Calculated properties

Q: What does transition-state theory on HSE06-D3(BJ)//r2SCAN+rVV10 give for trimethylindium adsorbed on a full inhibitor layer of aniline (bound by aniline + OH* → C6H6N* + H2O; 4.2 per nm²), less one molecule per cell, on amorphous HfO2 with 6.7 OH/nm² (A = 1.19 nm², P = 10 Pa) (remark: not checked against measurements; one patch of a glass that a learned potential made; with estimated vibrations)?
A: The log10 of the fractional coverage of physisorbed or chemisorbed intact molecules in equilibrium with the gas at 250 °C, not counting reactions is -5.1.

Q: What does transition-state theory on rev-vdW-DF2//r2SCAN+rVV10 give for dicobalt hexacarbonyl tert-butylacetylene adsorbed on a full inhibitor layer of aniline (bound by aniline → C6H6N* + ½ H2; 4.5 per nm²) on clean TiN(100) (A = 1.78 nm², P = 10 Pa) (remark: not checked against measurements; with estimated vibrations)?
A: The log10 of the fractional coverage of physisorbed or chemisorbed intact molecules in equilibrium with the gas at 250 °C, not counting reactions is -10.7.

Q: What does transition-state theory on optB88-vdW//r2SCAN+rVV10 give for bis(ethylbenzene)molybdenum adsorbed on alpha-cristobalite SiO2(101) with a surface Cl concentration of 4.9 atoms nm⁻² (A = 1.63 nm², P = 10 Pa) (remark: not checked against measurements)?
A: The log10 of the fractional coverage of physisorbed or chemisorbed intact molecules in equilibrium with the gas at 250 °C, not counting reactions is -6.5.

Task: estimate the transition-state theory on r2SCAN+rVV10 result for Mo(CO)6 adsorbed on a full inhibitor layer of benzenethiol (bound by PhSH → C6H5S* + ½ H2; 2.0 per nm²), less one molecule per cell, on bare W(110) surface (A = 1.48 nm², P = 10 Pa) (remark: not checked against measurements; the adsorbed molecule has taken so much charge that it has all but reacted; with estimated vibrations).
Answer: log10 of the fractional coverage of physisorbed or chemisorbed intact molecules in equilibrium with the gas at 250 °C, not counting reactions 0.0